| Formula | Functional | Result |
|---|---|---|
| Σ7(123) copper grain boundary with the atoms at the large-volume site and the small-volume site removed | r2SCAN meta-GGA | segregation energy per defect -1.16 eV; boundary energy 0.98 J/m²; excess volume 0.268 Å; specific resistance 0.1559 fΩ m² |
| a Σ9(114) grain boundary in Mo with O in hole 2 | r2SCAN meta-GGA | segregation energy per defect -1.89 eV; boundary energy 0.675 J/m²; excess volume 0.488 Å; specific resistance 0.964 fΩ m² |
| P-doped a-Ti0.50Si0.50/Si contact (sample 14, dopant on Si site 1 in plane 5, with 4 Si neighbors) | r2SCAN (VASP, relaxed, k points: 6) | segregation energy from the bulk -0.509 eV; shift of the electron barrier -0.516 eV; volume added by the dopant -11.3 Å³ |
| In for Si in plane 1 (site 1, with 3 Ti, 2 Ge and 1 Si as neighbours) at a contact of amorphous Ti0.62(Si,Ge)0.38 on Si0.5Ge0.5, sample 3 | r2SCAN (VASP, relaxed) | segregation energy from the bulk -1.09 eV; shift of the electron barrier -0.0227 eV; volume added by the dopant 7.97 Å³ |
| molybdenum (110) surface with adsorbed O from an O2 exposure of 30 × 10⁻⁶ Torr·s at 300 K | kinetic Monte Carlo on the mean of r2SCAN and BEEF-vdW | oxygen coverage 0.88 ML |
| B-doped a-Ti0.50Ge0.50/Ge contact (sample 1, dopant on Ge site 2 in plane 2, with 4 Ge neighbors) | r2SCAN (VASP, relaxed, force limit: 0.01) | segregation energy from the bulk 0.213 eV; shift of the electron barrier 0.214 eV; volume added by the dopant -17.3 Å³ |
| Si diffusion along the O–Si⁴⁺–O path at the SiO2/Si(110) interface (model D, hop around site 25, ∠Si–O–Si = 141° and 127°) | HSE06 hybrid DFT | formation energy relative to the atom in crystalline Si 3.39 eV; energy change in the hop 0.776 eV; migration barrier 3.05 eV |
| B for Si in plane 4 (site 1, with 4 Si as neighbours) at a contact of amorphous Ti0.50Si0.50 on Si, sample 1 | PET-MAD (a learned potential, unrelaxed) | segregation energy from the bulk -0.215 eV |
| a (31-40) grain boundary in Ru, second form, with its roomy atom taken out | PET-MAD (a learned potential) | segregation energy per defect -0.31 eV; boundary energy 2.47 J/m²; excess volume 0.562 Å |
| Σ11(113) grain boundary in Mo with S for its roomy atom and its tight atom taken out | PET-MAD (a learned potential) | segregation energy per defect -1.88 eV; excess volume 0.528 Å |
| single arsenic diffusion step along Si⁰–Si³⁺–O in (110) Si–SiO2 interface structure C (entry 9 with Si–Si = 2.34 Å and Si–O–Si = 134°) for charge state q = +1 | r2SCAN (CP2K, on a learned potential's structure) | energy change in the hop 0.885 eV; migration barrier 1.09 eV |
| Pd hopping along S(for O)-Si⁴⁺-S(for O) in amorphous SiO2, model A (around 30: Si-O-Si 127° and 132°) | r2SCAN (VASP, relaxed, arrangements: 3, test path: True) | energy change in the hop 0.0227 eV; migration barrier 0.378 eV |
| palladium (111) surface with adsorbed O from an O2 exposure of 30 × 10⁻⁶ Torr·s at 700 K | kinetic Monte Carlo on BEEF-vdW (VASP) | oxygen coverage 0.003 ML |
| Σ9(114) grain boundary in Cu with S in hole 1 and its roomy atom taken out and its tight atom taken out | LDA (SIESTA, on a learned potential's structure, single-ζ) | specific resistance 0.6641 fΩ m² |
| B migration along O-Si⁴⁺-O at the Si(001)/SiO2 interface (model B, around site 10, Si-O-Si angles 137° and 121°) | r2SCAN (VASP, relaxed, arrangements: 3, test path: True) | energy change in the hop 0.920 eV; migration barrier 2.69 eV |
| oxygen adsorbed on a single atomic layer of rhenium over ruthenium on osmium (0001) subjected to +7% strain | PET-MAD (a learned potential) | O adsorption energy at 1/4 ML -5.18 eV; O adsorption energy from 1/4 to 1/2 ML -5.00 eV; O adsorption energy from 1/2 to 1 ML -4.18 eV; upright O vibration at 1/4 ML 489 cm⁻¹ |
| oxygen on the (0001) face of yttrium subjected to -3% strain | r2SCAN (VASP) | O adsorption energy at 1/4 ML -6.45 eV; change in work function at 1/4 ML 0.21 eV; upright O vibration at 1/4 ML 252 cm⁻¹ |
| B_Ge on the film side of the a-Ti0.33(Si,Ge)0.67/Si0.5Ge0.5 interface (site 4, coordinated by 4 Ti and 3 Si, sample 2) | PET-MAD (a learned potential, unrelaxed) | segregation energy from the bulk -0.202 eV |
| N hopping along Ge(for Si⁰)-Ge(for Si³⁺)-S(for O) at a rough Si(001)/SiO2 interface (entry 19: Si-Si 2.35 Å, Si-O-Si 140°) | PET-MAD (a learned potential) | formation energy relative to the atom in crystalline Si -0.246 eV; migration barrier 2.13 eV |
| C hopping along CH2(for O)-Ge(for Si⁴⁺)-O at a Si(110)/SiO2 interface, model D (around 18: Si-O-Si 130° and 127°) | HSE06 hybrid DFT | formation energy relative to the atom in crystalline Si -0.0498 eV; energy change in the hop 4.18 eV |
| a Σ3(111) grain boundary in Rh with its roomy atom taken out and its tight atom taken out, in a 4-fold cell | r2SCAN (our DFT code, relaxing) | segregation energy per defect -0.141 eV; excess volume 0.820 Å; specific resistance 0.5024 fΩ m² |
| B hopping along Ge(for Si⁰)-Si³⁺-O at a Si(110)/SiO2 interface, model E (entry 1: Si-Si 2.34 Å, Si-O-Si 115°) at -1.0% strain with charge +1 | PET-MAD (a learned potential) | energy change in the hop -1.15 eV; migration barrier 0.204 eV |
| S for Ge in the film (site 2, with 5 Ge as neighbours) at a contact of amorphous Ti0.50Ge0.50 on Ge, sample 4 | PET-MAD (a learned potential, unrelaxed) | segregation energy from the bulk -1.32 eV |
| O* on Pt_ML/Ir(111) after O2 exposure (3 L, T = 350 K) | kinetic Monte Carlo on the mean of r2SCAN and BEEF-vdW | oxygen coverage 0.00 ML |
| Sb-doped a-Ni0.50Si0.50/Si contact (sample 1, dopant on Si site 1 in plane 3, with 4 Si neighbors) | a tunnelling model on HSE06 (our DFT code, unrelaxed) | log10 of the contact resistivity in Ω cm² -9.41 |
| adsorbed oxygen on a single-layer Re skin on Ru(0001) | PET-MAD (a learned potential) | O adsorption energy at 1/4 ML -4.21 eV; O adsorption energy from 1/4 to 1/2 ML -4.31 eV; O adsorption energy from 1/2 to 1 ML -3.75 eV; upright O vibration at 1/4 ML 530 cm⁻¹ |
| Ga substituting for Si in the film (site 1, 2 Ge and 2 Si neighbors) of the amorphous Ti0.50(Si,Ge)0.50/Si0.5Ge0.5 contact (sample 11) | r2SCAN meta-GGA | volume added by the dopant 3.14 Å³; energy left once the dopant is taken out -5e-05 eV; volume change left once the dopant is taken out, in size 0.24 Å³ |
| Ge hopping along Si¹⁺-O-C(for Si²⁺) at a Si(110)/SiO2 interface, model A (across 10: Si-O-Si 139°) | HSE06 (CP2K, on a learned potential's structure) | energy change in the hop -1.46 eV; migration barrier 1.49 eV |
| C-decorated Σ7(123) GB in Cu (interstitial position 1) | PET-MAD (a learned potential) | segregation energy per defect -0.644 eV; boundary energy 0.493 J/m²; excess volume 0.345 Å |
| In-doped a-Ti0.50Si0.50/Si contact (sample 3, dopant on Si site 4 in plane 3, with 4 Si neighbors) | r2SCAN meta-GGA | volume added by the dopant 10.5 Å³; energy left once the dopant is taken out 0.0024 eV; volume change left once the dopant is taken out, in size 0.17 Å³ |
| oxygen on a monolayer of Re on Ir on Pd(111) at -4.9% strain | r2SCAN (our DFT code) | O adsorption energy at 1/4 ML -3.22 eV; O adsorption energy from 1/4 to 1/2 ML -3.19 eV; O adsorption energy from 1/2 to 1 ML -2.95 eV; upright O vibration at 1/4 ML 567 cm⁻¹ |
| Zn hopping along O-Si⁴⁺-O at a Si(001)/SiO2 interface, model A (around 15: Si-O-Si 140° and 139°) | PET-MAD (a learned potential) | formation energy relative to the atom in crystalline Si 1.51 eV; migration barrier 1.58 eV |